Calculated properties

1. CsClF2 [P63/mmc]: r2SCAN m_e* 1.60 m_0